Computed values

The (010) surface of AuV2S4 (Imm2) (ending in Au over 2 S, from the bulk band edges) was studied in HSE06, where its E<sub>vac</sub> − E<sub>CBM</sub> equals 4.12 eV.
Within r2SCAN+rVV10 with HSE06 band edges, substitutional F on the Se site (FSe) in LaSe<sub>2</sub> (P2<sub>1</sub>/c) (site 4e at 0.5 0.68 0.38, in the growth that favours it most) (remark: further charges may be stable) is found to have a formation energy at the VBM for charge state +1 of 1.13 eV and a formation energy at the VBM for charge state -1 of 1.38 eV.
Ir as a dilute alloying solute in Ta<sub>3</sub>AlC<sub>2</sub> MAX phase was studied in r2SCAN (remark: it replaces Al; with a chemical potential of -0.37 eV for the replaced atom), where its solution energy relative to the elemental solute equals 0.50 eV.
A self-trapped hole in AgBiF4 (P4/mmm) was studied in r2SCAN, where its stabilisation energy of the self-trapped state equals 1.46 eV, its trap level above the valence band edge equals 3.02 eV, its lattice deformation energy equals 1.56 eV and its hopping barrier equals 0.41 eV.
The (100) surface of normal spinel Mg2TiO4 (Fd-3m) (ending in half a plane of Mg2O4 over Ti, from the bulk band edges) was studied in r2SCAN, where its VBM depth below vacuum equals 9.23 eV.
The Si-Li pair (Si<sub>Hf</sub>–Li<sub>i</sub>) in monoclinic HfO<sub>2</sub> was studied in HSE06 (remark: some electrons of Si_Hf(-2) may be the host's own), where its E<sub>bind</sub> for (Si<sub>Hf</sub>–Li<sub>i</sub>)<sup>1-</sup> from Si<sub>Hf</sub><sup>2-</sup> + Li<sub>i</sub><sup>1+</sup> (positive if bound) equals 1.66 eV.
A (001)-oriented surface of perovskite BaZrS<sub>3</sub> (Pnma) (terminated by 2 S over S, from the bulk band edges) was studied in r2SCAN+rVV10, where its VBM depth below vacuum equals 6.28 eV.
Within r2SCAN, a configurationally random alloy of Ga<sub>x</sub>Mo<sub>1−x</sub>N (x = 0.75) (P6<sub>3</sub>mc) is found to have a formation energy of -0.38 eV atom⁻¹.
The (110) surface of ScNi2 (Fd-3m) (ending in Ni over ScNi and, on the other side, ending in ScNi over Ni) was studied in r2SCAN, where its average surface energy equals 2.12 J m⁻² and its azimuthally averaged mean surface stress (tensile > 0) equals 0.9 N/m.
Within r2SCAN with HSE06 band edges, Li on Be's site in Be2SeS (I-42d) (remark: further charges may be stable) is found to have a number of unpaired electrons per defect of charge 0 of 1 and a number of unpaired electrons per defect of charge -1 of 0.00.
Within HSE06, a vacancy of Si next to interstitial Li in alpha-quartz SiO2 (P3221) (remark: the host may rearrange around v_Si–Li_i(+1)) is found to have an E<sub>bind</sub> for Fermi energy at the valence band edge (positive if bound) of -0.09 eV.
UIn2I4Cl2 (C2/m) was studied in r2SCAN+rVV10, where its monolayer electron affinity equals 4.60 eV, its net moment μ<sub>net</sub> of the free-standing layer equals 2 μB per formula unit, its single-layer thickness (outermost atoms, center to center) equals 3.78 Å, its interlayer d-spacing of the bulk equals 6.32 Å and its shortest interatomic distance between layers equals 3.44 Å.